DFT results

Q: What does DFT-PBEsol give for Co2Ni (C2/m, #12)?
A: The heat of formation is 0.00 eV/atom.